Relaxed structures from a DFT study of interstitial N at the coincidence interface of tetragonal MoSi2(110) with TiN(001)

They can include metastable forms and reference structures, such as a clean host or a free molecule. Learned potentials proposed many of the starting structures, and made any amorphous part.

A periodic cell (Mo36N49Si72Ti48), relaxed in r2SCAN with the first 42 atoms held:
205
Lattice="9.0347 0 0 -2.2909 11.755 0 0 0 22.8702" pbc="T T T"
N 0.234 2.967 19.016
N 0.354 5.9 19.038
N 3.402 5.889 19.049
N 6.381 5.885 19.012
N 0.542 8.801 19.038
N 3.549 8.817 19.012
N 6.528 8.812 19.049
N 0.661 11.735 19.016
Ti 1.741 4.432 19.087
Ti 7.868 4.49 19.138
Ti 1.939 7.335 19.089
Ti -1.043 7.367 19.089
Ti 2.062 10.212 19.138
Ti -0.845 10.27 19.087
N 3.169 2.986 19.243
N 6.285 2.974 19.232
Ti 4.832 4.366 19.161
Ti 5.098 10.336 19.161
N -2.274 11.716 19.243
N 3.646 11.728 19.232
Ti 4.453 1.367 19.298
Ti 7.768 1.58 19.298
Ti 4.965 7.351 19.362
Ti 1.593 1.473 19.489
Mo 2.753 3.388 21.63
Mo -1.858 11.313 21.63
Si 2.808 0.728 21.701
Si 0.378 2.219 21.701
Mo 7.155 3.436 21.716
Si 0.463 4.779 21.66
Si 2.681 6.054 21.713
Si 7.207 6.079 21.724
Si 2.723 8.623 21.724
Si 7.25 8.648 21.713
Si 0.433 9.923 21.66
Mo 2.775 11.266 21.716
Si 7.232 0.849 21.844
Si 4.989 2.098 21.844
Si 4.942 4.861 21.774
Si 4.988 9.841 21.774
Mo 0.448 7.351 21.876
Mo 4.965 7.351 21.97
Si 1.592 0.142 1.057
Si 6.117 0.123 1.115
Mo 3.851 1.438 1.089
Mo 8.394 1.466 1.089
Si 1.616 2.763 1.056
Si 6.127 2.783 1.116
Si -0.682 4.076 1.068
Si 3.825 4.051 1.065
Mo 1.586 5.34 1.12
Si -0.665 6.676 1.112
Si 1.582 7.981 1.112
Mo -0.67 9.319 1.12
Si 1.599 10.585 1.064
Si 6.126 10.608 1.065
Mo 6.111 5.341 1.151
Si 3.828 6.677 1.157
Si 6.123 7.98 1.157
Mo 3.839 9.319 1.152
Si 0.455 9.922 3.348
Si 2.752 0.783 3.358
Si 7.279 0.792 3.361
Si 0.476 2.086 3.36
Si 4.984 2.076 3.362
Mo 2.736 3.381 3.355
Mo 7.26 3.382 3.364
Si 0.484 4.699 3.359
Si 4.995 4.701 3.36
Si 2.709 5.989 3.372
Si 7.235 5.998 3.371
Mo 0.468 7.309 3.377
Mo 4.984 7.308 3.385
Si 2.735 8.621 3.369
Si 7.26 8.629 3.366
Si 4.974 9.919 3.357
Mo -1.8 11.241 3.354
Mo 2.711 11.242 3.362
Si 1.621 0.107 5.606
Si 6.133 0.103 5.606
Mo 3.872 1.421 5.623
Mo 8.403 1.415 5.621
Si 1.628 2.722 5.617
Si 6.143 2.729 5.61
Si -0.652 4.02 5.616
Si 3.853 4.012 5.614
Mo 1.615 5.316 5.632
Mo 6.128 5.324 5.621
Si -0.632 6.64 5.623
Si 3.87 6.64 5.62
Si 1.597 7.934 5.623
Si 6.11 7.936 5.616
Mo -0.652 9.256 5.617
Mo 3.859 9.257 5.613
Si 1.61 10.563 5.6
Si 6.133 10.571 5.608
Mo 5.002 7.273 7.85
Si 7.3 8.584 7.837
Si 4.993 9.879 7.839
Mo 2.725 11.219 7.846
Si 2.775 0.739 7.912
Si 7.296 0.77 7.86
Si 4.987 2.033 7.878
Si 0.482 2.05 7.911
Mo 2.741 3.331 7.911
Mo 7.279 3.339 7.868
Si 0.517 4.663 7.912
Si 5.001 4.674 7.852
Si 7.273 5.948 7.874
Si 2.728 5.952 7.939
Mo 0.508 7.25 7.868
Si 2.749 8.584 7.881
Si 0.487 9.882 7.867
Mo -1.781 11.223 7.874
Si 6.291 7.677 9.947
Si 6.149 0.039 10.013
Si 6.13 2.739 10.027
Mo 6.118 5.284 10
Mo -0.591 9.204 9.985
Mo 3.892 9.264 9.99
Si 6.064 10.699 9.999
Si 3.891 3.99 10.087
Si -0.706 4.058 10.101
Si 1.647 10.458 10.109
Si 1.617 0.069 10.187
Mo 3.953 1.357 10.22
Mo 8.355 1.405 10.171
Si 1.676 2.593 10.169
Mo 1.625 5.235 10.219
Si -0.552 6.621 10.206
Si 3.862 6.673 10.159
Si 1.623 7.941 10.178
N 6.192 9.165 10.828
Ti 0.28 3.04 12.377
N 4.523 1.45 12.61
N 7.682 1.547 12.613
Ti 3.113 2.958 12.562
Ti 0.639 11.732 12.604
Ti 3.586 11.658 12.632
Ti 6.347 3.086 12.674
N 1.778 4.535 12.675
Ti 0.03 0.085 12.813
N 4.78 4.421 12.806
N 7.847 4.473 12.815
Ti 0.342 5.938 12.848
Ti 3.386 5.875 12.763
Ti 6.407 6.012 12.78
N -1.099 7.397 12.829
N 1.955 7.4 12.843
Ti 0.489 8.847 12.821
Ti 3.493 8.767 12.803
Ti 6.532 8.896 12.834
N 2.081 10.289 12.792
N 1.574 1.513 12.851
N 4.977 7.405 12.86
N -0.952 10.29 12.863
N 5.118 10.373 12.919
N 2.993 0.043 14.837
Ti 1.593 1.528 14.84
Ti 4.591 1.503 14.804
N 3.187 2.965 14.83
N 6.195 2.951 14.84
N 3.366 5.887 14.847
N 6 0.055 14.86
N 9.02 0.051 14.893
Ti 7.604 1.519 14.861
N 0.188 2.973 14.86
Ti 1.783 4.424 14.895
Ti 4.8 4.403 14.86
Ti 7.783 4.402 14.865
N 0.356 5.904 14.868
N 6.375 5.894 14.856
Ti -1.074 7.375 14.927
Ti 1.954 7.384 14.911
Ti 4.933 7.361 14.893
N 0.519 8.85 14.867
N 3.534 8.857 14.874
N 6.535 8.867 14.913
Ti -0.881 10.343 14.925
Ti 2.126 10.332 14.879
Ti 5.1 10.346 14.908
Ti 0.001 0.047 17.013
Ti 3.012 0.062 17.018
N 1.595 1.493 17.026
Ti 0.166 2.912 17.021
Ti 3.188 2.932 17.028
Ti 6.209 2.941 17.021
N 1.783 4.418 17.004
N 4.784 4.401 17.046
N 7.805 4.415 17.028
Ti 0.356 5.883 16.958
Ti 3.417 5.908 17.006
Ti 6.358 5.902 17.001
N -1.067 7.368 17.029
N 1.95 7.353 17.017
N 4.962 7.362 17.04
Ti 0.527 8.842 16.975
Ti 3.554 8.82 17.003
Ti 6.496 8.811 17.015
N -0.896 10.31 17.037
N 2.12 10.317 17.034
Ti 6.002 0.052 17.065
N 4.599 1.493 17.051
N 7.613 1.484 17.071
N 5.128 10.326 17.071

A periodic cell (Mo36N49Si72Ti48), relaxed in r2SCAN with the first 42 atoms held:
205
Lattice="9.0347 0 0 -2.2909 11.755 0 0 0 22.8702" pbc="T T T"
N 0.234 2.967 19.016
N 0.354 5.9 19.038
N 3.402 5.889 19.049
N 6.381 5.885 19.012
N 0.542 8.801 19.038
N 3.549 8.817 19.012
N 6.528 8.812 19.049
N 0.661 11.735 19.016
Ti 1.741 4.432 19.087
Ti 7.868 4.49 19.138
Ti 1.939 7.335 19.089
Ti -1.043 7.367 19.089
Ti 2.062 10.212 19.138
Ti -0.845 10.27 19.087
N 3.169 2.986 19.243
N 6.285 2.974 19.232
Ti 4.832 4.366 19.161
Ti 5.098 10.336 19.161
N -2.274 11.716 19.243
N 3.646 11.728 19.232
Ti 4.453 1.367 19.298
Ti 7.768 1.58 19.298
Ti 4.965 7.351 19.362
Ti 1.593 1.473 19.489
Mo 2.753 3.388 21.63
Mo -1.858 11.313 21.63
Si 2.808 0.728 21.701
Si 0.378 2.219 21.701
Mo 7.155 3.436 21.716
Si 0.463 4.779 21.66
Si 2.681 6.054 21.713
Si 7.207 6.079 21.724
Si 2.723 8.623 21.724
Si 7.25 8.648 21.713
Si 0.433 9.923 21.66
Mo 2.775 11.266 21.716
Si 7.232 0.849 21.844
Si 4.989 2.098 21.844
Si 4.942 4.861 21.774
Si 4.988 9.841 21.774
Mo 0.448 7.351 21.876
Mo 4.965 7.351 21.97
Si 1.566 0.196 1.058
Si 6.089 0.176 1.117
Mo 3.823 1.492 1.089
Mo 8.365 1.521 1.089
Si 1.59 2.817 1.059
Si 6.1 2.836 1.117
Si -0.706 4.128 1.069
Si 3.801 4.106 1.069
Mo 1.562 5.394 1.122
Si -0.691 6.733 1.117
Si 1.555 8.036 1.114
Mo -0.697 9.373 1.119
Si 1.572 10.636 1.07
Si 6.099 10.661 1.067
Mo 6.087 5.394 1.152
Si 3.803 6.734 1.161
Si 6.096 8.035 1.161
Mo 3.814 9.371 1.15
Si 2.702 0.884 3.362
Si 7.227 0.892 3.361
Si 0.428 2.188 3.36
Si 4.935 2.177 3.363
Mo 2.689 3.483 3.355
Mo 7.211 3.482 3.364
Si 0.434 4.803 3.359
Si 4.949 4.807 3.364
Si 2.662 6.097 3.374
Si 7.186 6.103 3.376
Mo 0.419 7.413 3.378
Mo 4.937 7.414 3.39
Si 2.684 8.723 3.378
Si 7.211 8.732 3.38
Si 0.403 10.022 3.362
Si 4.926 10.019 3.363
Mo -1.85 11.344 3.353
Mo 2.661 11.341 3.363
Si 6.063 0.249 5.608
Si 1.548 0.253 5.611
Mo 3.805 1.568 5.622
Mo 8.335 1.56 5.619
Si 1.558 2.875 5.613
Si 6.071 2.878 5.609
Si -0.727 4.175 5.613
Si 3.787 4.171 5.609
Mo 1.539 5.473 5.624
Mo 6.06 5.478 5.627
Si -0.711 6.799 5.626
Si 3.804 6.797 5.632
Si 1.516 8.092 5.649
Si 6.044 8.091 5.643
Mo -0.734 9.417 5.626
Mo 3.788 9.411 5.617
Si 1.535 10.709 5.617
Si 6.064 10.714 5.612
Mo 7.177 3.529 7.85
Si 4.911 10.06 7.848
Si 2.699 0.924 7.896
Si 7.207 0.946 7.864
Si 0.388 2.236 7.87
Si 4.91 2.233 7.885
Mo 2.661 3.525 7.883
Si 0.407 4.897 7.866
Si 4.904 4.872 7.868
Si 2.637 6.171 7.915
Si 7.162 6.188 7.906
Mo 0.398 7.504 7.852
Mo 4.904 7.476 7.87
Si 2.652 8.781 7.889
Si 7.201 8.781 7.945
Si 0.373 10.068 7.911
Mo -1.853 11.389 7.894
Mo 2.635 11.409 7.862
Si 6.101 0.249 10.014
Si 1.681 2.783 10.03
Si -0.852 4.535 9.954
Mo 1.449 5.548 10.039
Mo 5.991 5.534 10.019
Mo 3.786 9.473 10
Mo 8.296 1.593 10.11
Si 6.042 2.993 10.051
Si 1.472 8.111 10.138
Si 6.017 8.11 10.112
Si 1.589 10.704 10.106
Si 6.011 10.769 10.054
Si 1.506 0.353 10.157
Mo 3.86 1.597 10.177
Si 3.748 4.241 10.156
Si 3.712 6.941 10.184
Mo -0.756 9.527 10.253
Si -0.814 6.949 10.706
N 0.3 3.505 10.825
Ti 0.637 11.671 12.444
Ti 3.438 5.781 12.483
N 4.559 1.398 12.647
N 7.667 1.446 12.645
Ti -2.214 11.736 12.559
Ti 6.251 2.894 12.725
N -1.041 7.221 12.671
Ti 3.524 8.648 12.714
Ti 6.518 8.815 12.73
N -0.876 10.147 12.657
Ti 3.618 11.598 12.69
N 1.594 1.44 12.842
Ti 0.186 2.906 12.795
Ti 3.192 2.901 12.822
Ti 6.405 5.812 12.766
N 2.009 7.274 12.846
Ti 0.611 8.776 12.807
N 2.103 10.207 12.803
N 5.16 10.253 12.785
N 4.801 4.313 12.875
N 7.801 4.341 12.899
N 1.815 4.356 12.892
Ti 0.495 5.825 12.857
N 4.989 7.293 12.871
N 0.545 8.777 14.839
N 3.564 8.791 14.846
N 6.568 8.782 14.819
Ti 2.14 10.271 14.848
N 0.714 11.715 14.841
N 6.746 11.715 14.832
Ti 1.587 1.395 14.856
Ti 4.618 1.416 14.873
Ti 7.614 1.401 14.869
N 0.199 2.894 14.889
N 3.204 2.884 14.899
N 6.203 2.875 14.878
Ti 7.778 4.337 14.919
Ti 1.834 4.392 14.937
Ti 4.809 4.375 14.909
N 0.381 5.841 14.878
N 3.397 5.831 14.891
N 6.389 5.833 14.861
Ti -1.048 7.301 14.865
Ti 1.998 7.306 14.913
Ti 4.969 7.292 14.854
Ti -0.881 10.263 14.883
Ti 5.147 10.269 14.857
N 3.728 11.718 14.853
Ti 0.003 0.002 17.031
Ti 3.012 0.017 17.017
N 1.599 1.449 17.033
Ti 0.174 2.878 17.006
Ti 3.192 2.899 17.02
N 1.797 4.39 17.043
N 7.808 4.386 17.05
Ti 0.374 5.864 16.965
Ti 3.432 5.888 17.049
Ti 6.377 5.873 17.006
N -1.054 7.342 16.996
N 1.968 7.33 17.018
N 4.973 7.337 17.018
Ti 0.539 8.811 16.951
Ti 3.571 8.791 17.009
Ti 6.525 8.791 16.994
N -0.886 10.273 16.992
N 2.129 10.277 17.021
N 5.145 10.287 17.042
Ti 3.724 11.75 17.017
N 7.619 1.441 17.072
N 4.607 1.452 17.075
Ti 6.217 2.895 17.063
N 4.799 4.373 17.068

A periodic cell (Mo36N49Si72Ti48), relaxed in r2SCAN with the first 42 atoms held:
205
Lattice="9.0347 0 0 -2.2909 11.755 0 0 0 22.8702" pbc="T T T"
N 0.234 2.967 19.016
N 0.354 5.9 19.038
N 3.402 5.889 19.049
N 6.381 5.885 19.012
N 0.542 8.801 19.038
N 3.549 8.817 19.012
N 6.528 8.812 19.049
N 0.661 11.735 19.016
Ti 1.741 4.432 19.087
Ti 7.868 4.49 19.138
Ti 1.939 7.335 19.089
Ti -1.043 7.367 19.089
Ti 2.062 10.212 19.138
Ti -0.845 10.27 19.087
N 3.169 2.986 19.243
N 6.285 2.974 19.232
Ti 4.832 4.366 19.161
Ti 5.098 10.336 19.161
N -2.274 11.716 19.243
N 3.646 11.728 19.232
Ti 4.453 1.367 19.298
Ti 7.768 1.58 19.298
Ti 4.965 7.351 19.362
Ti 1.593 1.473 19.489
Mo 2.753 3.388 21.63
Mo -1.858 11.313 21.63
Si 2.808 0.728 21.701
Si 0.378 2.219 21.701
Mo 7.155 3.436 21.716
Si 0.463 4.779 21.66
Si 2.681 6.054 21.713
Si 7.207 6.079 21.724
Si 2.723 8.623 21.724
Si 7.25 8.648 21.713
Si 0.433 9.923 21.66
Mo 2.775 11.266 21.716
Si 7.232 0.849 21.844
Si 4.989 2.098 21.844
Si 4.942 4.861 21.774
Si 4.988 9.841 21.774
Mo 0.448 7.351 21.876
Mo 4.965 7.351 21.97
Si 1.608 0.144 1.061
Si 6.131 0.125 1.118
Mo 3.866 1.44 1.094
Mo 8.409 1.469 1.091
Si 1.631 2.767 1.058
Si 6.143 2.786 1.119
Si -0.666 4.08 1.071
Si 3.841 4.055 1.068
Mo 1.603 5.344 1.124
Si -0.648 6.682 1.118
Si 1.597 7.984 1.115
Mo -0.654 9.322 1.127
Si 1.614 10.587 1.07
Si 6.142 10.61 1.07
Mo 6.128 5.346 1.155
Si 3.845 6.682 1.164
Si 6.138 7.983 1.159
Mo 3.856 9.322 1.158
Si 2.781 0.788 3.367
Si 7.308 0.798 3.365
Si 0.506 2.092 3.362
Si 5.013 2.082 3.364
Mo 2.765 3.39 3.361
Mo 7.29 3.39 3.369
Si 0.514 4.709 3.366
Si 5.026 4.712 3.368
Si 2.74 5.999 3.381
Si 7.266 6.007 3.378
Mo 0.499 7.318 3.389
Mo 5.015 7.317 3.397
Si 2.766 8.629 3.382
Si 7.291 8.636 3.379
Si 0.484 9.927 3.362
Si 5.004 9.925 3.366
Mo -1.768 11.246 3.363
Mo 2.741 11.247 3.37
Si 1.664 0.117 5.625
Si 6.181 0.113 5.612
Mo 3.916 1.429 5.626
Mo 8.448 1.424 5.622
Si 1.669 2.731 5.617
Si 6.186 2.736 5.609
Si -0.61 4.034 5.618
Si 3.896 4.022 5.616
Mo 1.654 5.335 5.647
Mo 6.172 5.339 5.632
Si -0.589 6.655 5.641
Si 3.917 6.655 5.646
Si 1.641 7.948 5.645
Si 6.16 7.951 5.631
Mo -0.604 9.262 5.645
Mo 3.908 9.267 5.63
Si 1.655 10.574 5.619
Si 6.181 10.581 5.62
Si 5.064 4.672 7.849
Si 2.831 0.751 7.924
Si 7.359 0.778 7.871
Si 5.045 2.041 7.874
Si 0.532 2.059 7.899
Mo 2.8 3.339 7.902
Mo 7.33 3.349 7.855
Si 0.566 4.666 7.921
Si 2.77 5.947 7.944
Si 7.331 5.98 7.891
Mo 0.581 7.263 7.937
Mo 5.067 7.281 7.876
Si 2.822 8.621 7.904
Si 7.343 8.605 7.92
Si 0.528 9.907 7.894
Si 5.086 9.897 7.858
Mo -1.719 11.237 7.898
Mo 2.788 11.243 7.859
Si 6.255 0.058 10.016
Si 6.19 2.758 10.013
Mo 6.205 5.293 9.987
Si 4.028 6.443 10.032
Mo 3.989 9.32 9.999
Si 1.698 2.585 10.134
Si 3.962 3.946 10.1
Si -0.639 4.019 10.08
Si 6.272 7.855 10.128
Mo -0.532 9.246 10.072
Si 1.732 10.514 10.102
Si 1.64 0.108 10.197
Mo 4.014 1.372 10.244
Mo 8.392 1.447 10.167
Si -0.551 6.605 10.235
Si 1.59 8.002 10.191
Si 6.209 10.568 10.155
Mo 1.686 5.061 10.31
N 3.148 7.645 10.978
Ti 0.239 3.011 12.482
Ti 6.473 8.92 12.478
Ti 0.595 11.703 12.525
N 4.495 1.436 12.594
N 7.652 1.536 12.604
Ti 3.103 2.975 12.557
N 1.74 4.534 12.642
Ti 3.526 11.64 12.616
Ti 0.002 0.042 12.711
Ti 6.306 3.074 12.659
Ti 3.319 5.954 12.717
Ti 6.343 6.021 12.71
N 1.567 1.503 12.832
N 4.72 4.425 12.807
N 7.79 4.456 12.813
Ti 0.282 5.922 12.829
Ti 3.452 8.749 12.753
N 2.028 10.249 12.801
N -1.164 7.393 12.862
N 4.932 7.392 12.889
Ti 0.44 8.818 12.852
N -0.951 10.276 12.869
N 5.085 10.342 12.854
N 1.801 7.353 12.989
N 2.966 0.024 14.839
N 5.979 0.035 14.834
Ti 1.581 1.493 14.808
Ti 4.579 1.505 14.797
Ti 7.576 1.483 14.815
N 6.168 2.944 14.823
N 0.158 2.952 14.827
N 3.159 2.955 14.815
Ti 4.763 4.414 14.831
N 3.336 5.885 14.837
N 6.335 5.881 14.846
N 8.993 0.034 14.856
Ti 1.753 4.409 14.869
Ti 7.738 4.393 14.858
N 0.308 5.884 14.87
Ti -1.138 7.364 14.915
Ti 1.903 7.356 14.942
Ti 4.957 7.402 14.88
N 0.481 8.84 14.892
N 3.503 8.843 14.87
N 6.505 8.853 14.885
Ti -0.963 10.288 14.906
Ti 2.11 10.337 14.877
Ti 5.093 10.316 14.853
Ti 5.99 0.038 17.046
Ti 9.012 0.036 17.007
Ti 3.002 0.058 17.013
N 1.579 1.484 17.008
N 4.585 1.487 17.038
Ti 0.158 2.908 17.01
Ti 3.17 2.925 17.019
Ti 6.191 2.929 17.005
N 1.77 4.412 16.991
N 4.771 4.398 17.039
N 7.788 4.405 17.023
Ti 0.338 5.868 16.969
Ti 3.4 5.897 17.017
Ti 6.351 5.901 17.003
N 1.936 7.346 17.031
N -1.084 7.364 17.025
N 4.944 7.353 17.028
Ti 0.507 8.835 16.978
Ti 3.545 8.822 17.008
Ti 6.491 8.816 17.044
N -0.914 10.307 17.032
N 2.106 10.311 17.032
N 7.598 1.479 17.053
N 5.117 10.32 17.053

A periodic cell (Mo36N49Si72Ti48), relaxed in r2SCAN with the first 42 atoms held:
205
Lattice="9.0347 0 0 -2.2909 11.755 0 0 0 22.8702" pbc="T T T"
N 0.234 2.967 19.016
N 0.354 5.9 19.038
N 3.402 5.889 19.049
N 6.381 5.885 19.012
N 0.542 8.801 19.038
N 3.549 8.817 19.012
N 6.528 8.812 19.049
N 0.661 11.735 19.016
Ti 1.741 4.432 19.087
Ti 7.868 4.49 19.138
Ti 1.939 7.335 19.089
Ti -1.043 7.367 19.089
Ti 2.062 10.212 19.138
Ti -0.845 10.27 19.087
N 3.169 2.986 19.243
N 6.285 2.974 19.232
Ti 4.832 4.366 19.161
Ti 5.098 10.336 19.161
N -2.274 11.716 19.243
N 3.646 11.728 19.232
Ti 4.453 1.367 19.298
Ti 7.768 1.58 19.298
Ti 4.965 7.351 19.362
Ti 1.593 1.473 19.489
Mo 2.753 3.388 21.63
Mo -1.858 11.313 21.63
Si 2.808 0.728 21.701
Si 0.378 2.219 21.701
Mo 7.155 3.436 21.716
Si 0.463 4.779 21.66
Si 2.681 6.054 21.713
Si 7.207 6.079 21.724
Si 2.723 8.623 21.724
Si 7.25 8.648 21.713
Si 0.433 9.923 21.66
Mo 2.775 11.266 21.716
Si 7.232 0.849 21.844
Si 4.989 2.098 21.844
Si 4.942 4.861 21.774
Si 4.988 9.841 21.774
Mo 0.448 7.351 21.876
Mo 4.965 7.351 21.97
Si 1.591 0.19 1.058
Si 6.114 0.17 1.117
Mo 3.848 1.485 1.092
Mo 8.39 1.513 1.089
Si 1.614 2.81 1.057
Si 6.125 2.829 1.116
Si -0.682 4.121 1.065
Si 3.825 4.097 1.066
Mo 1.587 5.388 1.12
Si -0.666 6.726 1.113
Si 1.581 8.031 1.108
Mo -0.67 9.368 1.12
Si 1.598 10.631 1.068
Si 6.125 10.655 1.066
Mo 6.113 5.389 1.151
Si 3.829 6.728 1.16
Si 6.123 8.03 1.153
Mo 3.842 9.366 1.151
Si 2.751 0.872 3.367
Si 7.276 0.881 3.365
Si 0.475 2.174 3.36
Si 4.983 2.164 3.363
Mo 2.737 3.471 3.357
Mo 7.261 3.468 3.363
Si 0.482 4.79 3.351
Si 4.997 4.792 3.36
Si 2.713 6.084 3.362
Si 7.236 6.09 3.365
Mo 0.468 7.404 3.372
Mo 4.988 7.404 3.385
Si 2.737 8.716 3.369
Si 7.261 8.723 3.373
Si 0.452 10.014 3.355
Si 4.975 10.011 3.359
Mo -1.801 11.332 3.358
Mo 2.71 11.331 3.365
Si 1.617 0.238 5.62
Si 6.131 0.233 5.614
Mo 3.879 1.543 5.627
Mo 8.404 1.544 5.629
Si 1.633 2.853 5.616
Si 6.142 2.858 5.61
Si 3.861 4.146 5.609
Si -0.655 4.151 5.598
Mo 1.615 5.463 5.613
Mo 6.135 5.455 5.612
Si -0.636 6.785 5.617
Si 3.88 6.78 5.617
Si 1.598 8.079 5.603
Si 6.113 8.075 5.623
Mo -0.659 9.398 5.633
Mo 3.855 9.398 5.618
Si 1.605 10.695 5.62
Si 6.131 10.705 5.617
Si 0.528 4.84 7.826
Si 7.257 6.143 7.842
Mo 5.004 7.452 7.838
Si 2.78 0.918 7.927
Si 7.294 0.934 7.882
Si 0.502 2.211 7.895
Si 4.996 2.206 7.892
Mo 2.771 3.499 7.873
Mo 7.296 3.509 7.865
Si 5.013 4.849 7.86
Si 2.762 6.149 7.869
Mo 0.482 7.472 7.854
Si 2.745 8.749 7.888
Si 7.262 8.783 7.912
Si 4.984 10.043 7.857
Si 0.456 10.063 7.913
Mo -1.779 11.388 7.916
Mo 2.714 11.384 7.877
Si 6.162 0.207 10.027
Si 6.115 2.974 10.047
Si -0.494 4.035 9.981
Mo 1.653 5.474 9.967
Mo 6.179 5.512 9.966
Si -0.755 7.079 9.973
Mo 3.865 9.406 10.009
Si 3.886 4.228 10.105
Si 1.672 10.665 10.127
Si 6.1 10.717 10.076
Si 1.562 0.396 10.185
Mo 3.952 1.571 10.216
Mo 8.331 1.595 10.183
Si 1.703 2.901 10.189
Si 3.898 6.781 10.164
Si 1.635 8.08 10.208
Si 6.051 8.055 10.168
Mo -0.657 9.502 10.227
N -0.44 5.583 10.815
Ti 0.608 11.655 12.397
N 4.517 1.401 12.621
N 7.647 1.444 12.632
Ti 3.57 11.6 12.646
Ti -2.239 11.717 12.558
Ti 3.125 2.891 12.742
Ti 6.252 2.944 12.7
Ti 3.485 8.676 12.738
Ti 6.505 8.785 12.744
N -0.905 10.149 12.666
Ti 0.178 2.892 12.817
N 1.703 4.372 12.808
Ti 0.281 5.8 12.767
Ti 3.32 5.797 12.773
Ti 6.335 5.868 12.825
N 1.926 7.282 12.821
Ti 0.526 8.729 12.83
N 2.055 10.204 12.826
N 5.127 10.26 12.815
N 1.582 1.411 12.862
N 4.744 4.325 12.858
N 7.738 4.322 12.899
N -1.127 7.28 12.901
N 4.929 7.298 12.877
Ti 7.573 1.393 14.842
N 3.518 8.79 14.849
N 3.699 11.728 14.846
N 6.718 11.718 14.845
Ti 1.581 1.405 14.855
Ti 4.577 1.42 14.851
N 0.157 2.879 14.87
N 3.161 2.888 14.871
N 6.173 2.874 14.869
Ti 4.76 4.339 14.903
Ti 1.752 4.37 14.909
Ti 7.75 4.352 14.923
N 0.321 5.831 14.873
N 3.345 5.828 14.867
N 6.337 5.828 14.877
Ti -1.094 7.312 14.923
Ti 1.919 7.304 14.906
Ti 4.934 7.311 14.878
N 0.506 8.783 14.862
N 6.526 8.795 14.851
Ti -0.909 10.265 14.898
Ti 2.13 10.29 14.856
Ti 5.107 10.273 14.859
N 0.685 11.711 14.851
Ti 3.001 0.025 17.019
Ti 9.018 0.002 17.037
N 1.581 1.448 17.035
Ti 0.158 2.885 16.996
Ti 3.17 2.9 17.024
N 1.775 4.388 17.03
Ti 0.356 5.858 16.983
Ti 3.397 5.877 17.018
Ti 6.355 5.87 17.005
N -1.073 7.341 17.025
N 1.946 7.327 17.019
N 4.95 7.335 17.032
Ti 0.521 8.807 16.962
Ti 3.553 8.793 17.007
Ti 6.498 8.792 17.016
N -0.902 10.276 17.004
N 2.11 10.278 17.026
N 5.126 10.291 17.044
Ti 3.707 11.753 17.036
N 7.603 1.444 17.066
N 4.588 1.454 17.067
Ti 6.19 2.886 17.064
N 4.78 4.369 17.063
N 7.788 4.381 17.053
